DFT results

At the RPBE + dilute-defect thermodynamics level, RhSi (space group Pnma) (0.2 at.% excess Rh) (remark: the same calculation in r2SCAN missed its lab check on diffusion in compounds) shows an effective Arrhenius activation energy at 300 °C for vacancy-mechanism diffusion along [010] via V_Si, vacancy formation included of 1.28 eV, an Ea^eff (Rh_i, b axis, 300 °C), formation + migration of 2.37 eV and an Ea^eff (Si_i, b axis, 300 °C), formation + migration of 4.65 eV.

According to r²SCAN + dilute-defect thermodynamics, Rh2Si (space group Pnma) (0.2 at.% excess Si) (remark: this method missed its lab check on diffusion in compounds; a lower path may exist) has an effective Arrhenius activation energy at 300 °C for vacancy-mechanism diffusion along [010] via V_Si, vacancy formation included of 6.17 eV, an Ea = E_f + Em for diffusion along [010] mediated by Rh antisite-vacancy pairs at 300 °C, effective value of 9.78 eV and an effective activation energy for divacancy-mediated diffusion along the b axis at 300 °C (formation + migration) of 4.72 eV.

According to RPBE + dilute-defect thermodynamics, VSi2 (space group P6222) (0.2 at.% excess Si) (remark: the same calculation in r2SCAN missed its lab check on diffusion in compounds) has an effective activation energy of Si vacancy diffusion along the c axis at 300 °C (formation + migration) of 3.57 eV, an apparent activation energy for diffusion parallel to c by the Si interstitial mechanism at 300 °C, formation and migration energies combined of 4.12 eV and an apparent activation energy for diffusion parallel to c by the V interstitial mechanism at 300 °C, formation and migration energies combined of 8.39 eV.